According to HSE06 ΔSCF on r2SCAN geometries, a Zn atom (with a share of the trapped electrons; neighbours O at 1.96, 1.99 and 2.08 Å; nearest metal Zn at 2.44 Å; 1.65 Å from the defect) at an O vacancy (charge 0; the missing O was bonded to 3 Zn; nearest metals Zn at 1.5 Å, Zn at 1.7 Å, Zn at 1.7 Å, Zn at 2.9 Å and Zn at 3.2 Å) in amorphous In-Zn oxide (In:Zn = 1:2) (remark: not checked against measurements; a learned potential made the glass) has a Zn 2p BE shift vs. mean Zn BE of the defect-free film of 0.09 eV. At the HSE06 ΔSCF on r2SCAN geometries level, a Zn atom (with a share of the trapped electrons; neighbours O at 2.01, 2.08 and 2.15 Å; nearest metal In at 2.61 Å; 5.16 Å from the defect) at interstitial H (charge -1; as a hydroxyl; nearest metals Zn at 2.3 Å, Zn at 2.5 Å, Zn at 2.5 Å, Zn at 2.5 Å and In at 2.8 Å) in a-InZnO (In:Zn = 1:5) (remark: not checked against measurements; a learned potential made the glass; it may ionize in a larger cell; metals trap two of the electrons, and in HSE06 such forms are almost never as stable as charge +1; includes a lasting rearrangement of the glass; without the cell's charged background, about 0.2 eV higher per unit of positive charge) shows a Zn 2p BE shift vs. mean Zn BE of the defect-free film of 0.09 eV. At the PBEsol ΔSCF on r2SCAN geometries level, the vacancy-In pair (VSe–InZn) in zinc-blende ZnSe [F-43m] (charge +1, atom: Zn with 3 Se at 2.38 to 2.39 Å, 2.8 Å from the defect) (remark: such values missed their lab check, which had only other elements) shows a Zn 2p core-level shift (CLS) referenced to the ideal bulk crystal of 0.71 eV. According to LAK ΔSCF on r2SCAN geometries, a Zn atom (neighbours O at 1.92, 1.98 and 2.08 Å; H at 1.75 Å; nearest metal Zn at 2.95 Å; 1.75 Å from the defect) at an O vacancy with one H 3.0 Å away (charge -1; as H on metal; the missing O was bonded to 2 Ga and 2 Zn; the metals nearest to the vacant site are Ga at 1.1 Å, Ga at 1.7 Å, Zn at 2.5 Å, Ga at 3.2 Å and Zn at 3.4 Å) in amorphous Ga-Zn oxide (Ga:Zn = 2:1) (remark: not checked against measurements; a learned potential made the glass; metals trap two of the electrons; includes a lasting rearrangement of the glass; without the cell's charged background, about 0.2 eV higher per unit of positive charge) has a Zn 2p BE shift vs. mean Zn BE of the defect-free film of 0.01 eV. According to HSE06 ΔSCF on r2SCAN geometries, a Zn atom (neighbours O at 1.93, 1.95 and 2.02 Å; H at 1.66 Å; nearest metal Zn at 2.92 Å; 1.66 Å from the defect) at an O vacancy holding one H (charge -1; as H on metal; the missing O was bonded to 1 Ga and 2 Zn; nearest metals Zn at 1.4 Å, Ga at 1.6 Å, Zn at 2.3 Å, Zn at 3.2 Å and Zn at 3.3 Å) in a-GaZnO (Ga:Zn = 1:2) (remark: not checked against measurements; a learned potential made the glass; metals trap two of the electrons, and in HSE06 such forms are almost never as stable as charge +1; without the cell's charged background, about 0.2 eV higher per unit of positive charge) has a Zn 2p BE shift vs. mean Zn BE of the defect-free film of -0.16 eV. According to LAK ΔSCF on r2SCAN geometries, a Zn atom (neighbours O at 1.96, 2.04, 2.10 and 2.30 Å; H at 1.68 Å; nearest metal Zn at 2.67 Å; 1.68 Å from the defect) at interstitial H (charge -1; as H on metal; nearest metals Zn at 1.7 Å, Zn at 1.8 Å, Zn at 2.8 Å, Zn at 3.3 Å and Zn at 3.4 Å) in a-GaZnO (Ga:Zn = 1:5) (remark: not checked against measurements; a learned potential made the glass; usually not the lowest form at this charge; without the cell's charged background, about 0.2 eV higher per unit of positive charge) has a Zn 2p BE shift vs. mean Zn BE of the defect-free film of -0.32 eV. At the LAK ΔSCF on r2SCAN geometries level, a Zn atom (neighbours O at 2.01, 2.06, 2.13 and 2.21 Å; H at 1.64 Å; nearest metal Ga at 2.86 Å; 1.64 Å from the defect) at an O vacancy with one H 2.9 Å away (charge -1; as H on metal; the missing O was bonded to 2 In, 1 Ga and 1 Zn; the metals nearest to the vacant site are Ga at 1.4 Å, In at 2.0 Å, In at 2.2 Å, Zn at 2.4 Å and Ga at 3.2 Å) in amorphous In-Ga-Zn oxide (In:Ga:Zn = 3:1:1) (remark: not checked against measurements; a learned potential made the glass; the structure isn't a minimum in HSE06; it may ionize in a larger cell; metals trap two of the electrons, and in HSE06 such forms are almost never as stable as charge +1; without the cell's charged background, about 0.2 eV higher per unit of positive charge) shows a Zn 2p BE shift vs. mean Zn BE of the defect-free film of 0.00 eV. According to HSE06 ΔSCF on r2SCAN geometries, a Zn atom (with a share of the trapped electrons; neighbours O at 1.96, 2.07 and 2.07 Å; nearest metal Zn at 2.75 Å; 1.81 Å from the defect) at an O vacancy with one H 3.3 Å away (charge -1; as H on metal; the missing O was bonded to 2 In and 2 Zn; the metals nearest to the vacant site are In at 1.6 Å, Zn at 1.8 Å, Zn at 2.0 Å, Zn at 2.3 Å and Zn at 3.6 Å) in non-crystalline In–Ga–Zn oxide with [In]:[Ga]:[Zn] = 5:1:6 (remark: not checked against measurements; a learned potential made the glass; it may ionize in a larger cell; metals trap two of the electrons, and in HSE06 such forms are almost never as stable as charge +1; without the cell's charged background, about 0.2 eV higher per unit of positive charge) has a Zn 2p BE shift vs. mean Zn BE of the defect-free film of -0.21 eV. According to HSE06 ΔSCF on r2SCAN geometries, the metal atom (of those within 4 Å) whose 1s level changes most at an O vacancy (charge +2) in amorphous In-Ga-Zn oxide (In:Ga:Zn = 2:1:3) (remark: not checked against measurements; a learned potential made the glass; without the cell's charged background, about 0.2 eV higher per unit of positive charge; some sites include a lasting rearrangement of the glass) has a min. ΔBE(Zn 2p) (17 Zn sites, vs. mean Zn BE of the defect-free film) of -0.50 eV, a Zn 2p binding energy minus its mean over Zn atoms in the defect-free film, highest of 17 sites where the atom in question is Zn of 1.24 eV, a Zn 2p core-level shift (CLS) averaged over the 5 sites with 3 O as bonded neighbours and referenced to the mean Zn binding energy in the defect-free film of 0.78 eV and a Zn 2p core-level shift (CLS) averaged over the 11 sites with 4 O as bonded neighbours and referenced to the mean Zn binding energy in the defect-free film of 0.29 eV. At the r2SCAN ΔSCF level, a Zn atom (neighbours O at 1.91 and 1.94 Å; H at 1.55 Å; nearest metal Zn at 2.95 Å; 1.55 Å from the defect) at an O vacancy with one H 2.1 Å away (charge -1; as H on metal; the missing O was bonded to 1 Ga and 3 Zn; the metals nearest to the vacant site are Ga at 1.7 Å, Zn at 1.8 Å, Zn at 2.0 Å, Zn at 2.6 Å and Zn at 2.7 Å) in amorphous InGaZnO4 (cooled at 270 K/ps) (remark: not checked against measurements; a learned potential made the glass; it may ionize in a larger cell; metals trap two of the electrons, and in HSE06 such forms are almost never as stable as charge +1; includes a lasting rearrangement of the glass; without the cell's charged background, about 0.2 eV higher per unit of positive charge) shows a Zn 2p BE shift vs. mean Zn BE of the defect-free film of 0.15 eV. At the LAK ΔSCF on r2SCAN geometries level, a Zn atom (with a share of the trapped electrons; neighbours O at 1.98, 2.06 and 2.07 Å; nearest metal Zn at 2.45 Å; 1.9 Å from the defect) at an O vacancy (charge 0; the missing O was bonded to 1 In and 3 Zn; nearest metals Zn at 1.8 Å, Zn at 1.9 Å, In at 2.2 Å, Zn at 2.8 Å and Zn at 3.4 Å) in amorphous In-Zn oxide (In:Zn = 1:3) (remark: not checked against measurements; a learned potential made the glass) shows a Zn 2p BE shift vs. mean Zn BE of the defect-free film of 0.23 eV. At the r2SCAN ΔSCF level, a Zn atom (neighbours O at 1.88, 1.92, 2.12 and 2.16 Å; nearest metal Ga at 3.04 Å; 2.79 Å from the defect) at interstitial H (charge +1; as a hydroxyl; nearest metals In at 2.5 Å, Zn at 2.5 Å, Zn at 2.8 Å, In at 2.9 Å and In at 3.0 Å) in amorphous In-Ga-Zn oxide (In:Ga:Zn = 3:2:1) (remark: not checked against measurements; a learned potential made the glass; without the cell's charged background, about 0.2 eV higher per unit of positive charge) shows a Zn 2p BE shift vs. mean Zn BE of the defect-free film of 0.36 eV. At the HSE06 ΔSCF on r2SCAN geometries level, a Zn atom (neighbours O at 1.94, 1.94 and 1.98 Å; H at 1.62 Å; nearest metal Zn at 2.85 Å; 1.62 Å from the defect) at an O vacancy holding one H (charge -1; as H on metal; the missing O was bonded to 2 In and 2 Zn; nearest metals In at 1.7 Å, In at 2.0 Å, Zn at 2.3 Å, Zn at 2.9 Å and Ga at 3.6 Å) in non-crystalline In–Ga–Zn oxide with [In]:[Ga]:[Zn] = 5:1:3 (remark: not checked against measurements; a learned potential made the glass; it may ionize in a larger cell; metals trap two of the electrons, and in HSE06 such forms are almost never as stable as charge +1; without the cell's charged background, about 0.2 eV higher per unit of positive charge) shows a Zn 2p BE shift vs. mean Zn BE of the defect-free film of 0.13 eV. At the PBEsol ΔSCF on HSE06 geometries level, a Zn atom (bonded to 4 O at 1.92 to 2.07 Å; 2.4 Å from the defect's centre; 6.1 Å into the amorphous InGaZnO4 from the other interface) at an O vacancy with added H (charge +3; 6.3 Å into the amorphous InGaZnO4 from the interface) in a stack of bilayer of a-SiO₂ on top of a-InGaZnO₄ (remark: atoms' shifts narrowly missed their lab check; one small model of the interface; includes a wider rearrangement of the stack; an unsure alignment; atoms move off their sites; the passivant doesn't stay bonded at the defect) shows a change in the same atom's Zn 2p binding energy on introducing the defect of 0.98 eV, an initial-state Zn 2p binding energy shift relative to the same atom in the defect-free structure of 1.09 eV and a final-state contribution to the Zn 2p core-level shift relative to the same atom without the defect of -0.11 eV. According to PBEsol ΔSCF on HSE06 geometries, a Zn atom (bonded to 5 O at 1.97 to 2.08 Å; bonded to the added O; 0.4 Å into the amorphous In3GaZn2O8 from the interface) at interstitial O (charge -2; 0.8 Å into the amorphous In3GaZn2O8 from the interface) in a stack of bilayer of a-HfO₂ on top of a-In₃GaZn₂O₈ (remark: atoms' shifts narrowly missed their lab check; one small model of the interface; includes a wider rearrangement of the stack) has a change in the same atom's Zn 2p binding energy on introducing the defect of -0.60 eV, an initial-state Zn 2p binding energy shift relative to the same atom in the defect-free structure of -0.69 eV and a final-state contribution to the Zn 2p core-level shift relative to the same atom without the defect of 0.09 eV. At the HSE06 ΔSCF on r2SCAN geometries level, a Zn atom (neighbours O at 1.95, 2.00 and 2.00 Å; H at 1.73 Å; nearest metal Ga at 2.93 Å; 1.73 Å from the defect) at an O vacancy holding one H (charge +1; as H on metal; the missing O was bonded to 1 Ga and 3 Zn; nearest metals Zn at 1.7 Å, Zn at 2.0 Å, Ga at 2.1 Å, Zn at 2.9 Å and Ga at 3.4 Å) in amorphous Ga-Zn oxide (Ga:Zn = 1:1) (remark: not checked against measurements; a learned potential made the glass; without the cell's charged background, about 0.2 eV higher per unit of positive charge) shows a Zn 2p BE shift vs. mean Zn BE of the defect-free film of 0.36 eV. At the PBEsol ΔSCF on HSE06 geometries level, a Zn atom (bonded to 3 O at 1.91 to 1.97 Å and 1 F at 2.07 Å; bonded to the added F; 1.5 Å into the amorphous InGaZn4O7 from the interface) at an O vacancy with added F (charge +1; 0.3 Å into the amorphous Al2O3 from the interface) in a stack of bilayer of a-Al₂O₃ on top of a-InGaZn₄O₇ (remark: atoms' shifts narrowly missed their lab check; one small model of the interface) shows a change in the same atom's Zn 2p binding energy on introducing the defect of 0.45 eV, an initial-state Zn 2p binding energy shift relative to the same atom in the defect-free structure of 0.39 eV and a final-state contribution to the Zn 2p core-level shift relative to the same atom without the defect of 0.06 eV. According to r2SCAN ΔSCF, a Zn atom (neighbours O at 1.92, 1.93 and 1.94 Å; nearest metal In at 2.83 Å; 2.1 Å from the defect) at an O vacancy (charge +2; the missing O was bonded to 2 In and 2 Zn; nearest metals Zn at 2.1 Å, In at 2.4 Å, Zn at 2.5 Å, In at 2.7 Å and In at 3.2 Å) in a-InZnO (In:Zn = 2:1) (remark: not checked against measurements; a learned potential made the glass; without the cell's charged background, about 0.2 eV higher per unit of positive charge) has a Zn 2p BE shift vs. mean Zn BE of the defect-free film of 0.71 eV. According to HSE06 ΔSCF on r2SCAN geometries, a Zn atom (neighbours O at 1.91, 1.95 and 2.07 Å; H at 1.65 Å; nearest metal Zn at 2.72 Å; 1.65 Å from the defect) at an O vacancy with one H 2.8 Å away (charge -1; as H on metal; the missing O was bonded to 2 In, 1 Ga and 1 Zn; the metals nearest to the vacant site are In at 1.5 Å, In at 2.1 Å, Zn at 2.2 Å, Ga at 2.2 Å and Ga at 3.4 Å) in non-crystalline In–Ga–Zn oxide with [In]:[Ga]:[Zn] = 3:1:2 (remark: not checked against measurements; a learned potential made the glass; metals trap two of the electrons, and in HSE06 such forms are almost never as stable as charge +1; without the cell's charged background, about 0.2 eV higher per unit of positive charge) has a Zn 2p BE shift vs. mean Zn BE of the defect-free film of -0.48 eV. At the r2SCAN ΔSCF level, a Zn atom (neighbours O at 1.98, 1.98 and 2.05 Å; H at 1.63 Å; nearest metal In at 3.16 Å; 1.63 Å from the defect) at an O vacancy holding two H (charge +2; as one H on metal and a hydroxyl; the missing O was bonded to 2 In and 1 Zn; nearest metals Zn at 1.9 Å, In at 2.3 Å, In at 2.5 Å, Zn at 2.7 Å and In at 3.4 Å) in a-InZnO (In:Zn = 5:1) (remark: not checked against measurements; a learned potential made the glass; without the cell's charged background, about 0.2 eV higher per unit of positive charge) shows a Zn 2p BE shift vs. mean Zn BE of the defect-free film of 0.36 eV. According to HSE06 ΔSCF on r2SCAN geometries, a Zn atom (neighbours O at 1.98, 2.00 and 2.00 Å; H at 1.65 Å; nearest metal In at 2.94 Å; 1.65 Å from the defect) at interstitial H (charge -1; as H on metal; nearest metals Zn at 1.7 Å, Ga at 2.0 Å, Zn at 2.0 Å, Ga at 3.1 Å and Zn at 3.2 Å) in non-crystalline In–Ga–Zn oxide with [In]:[Ga]:[Zn] = 2:1:2 (remark: not checked against measurements; a learned potential made the glass; usually not the lowest form at this charge; without the cell's charged background, about 0.2 eV higher per unit of positive charge) has a Zn 2p BE shift vs. mean Zn BE of the defect-free film of 0.16 eV. At the LAK ΔSCF on r2SCAN geometries level, a Zn atom (neighbours O at 1.89, 1.91, 1.98 and 2.38 Å; nearest metal Ga at 2.79 Å; 2.49 Å from the defect) at an O vacancy (charge +2; the missing O was bonded to 4 Zn; nearest metals Zn at 2.2 Å, Zn at 2.5 Å, Zn at 2.6 Å, Ga at 3.3 Å and Ga at 3.6 Å) in amorphous In-Ga-Zn oxide (In:Ga:Zn = 1:1:2) (remark: not checked against measurements; a learned potential made the glass; without the cell's charged background, about 0.2 eV higher per unit of positive charge) shows a Zn 2p BE shift vs. mean Zn BE of the defect-free film of 0.93 eV.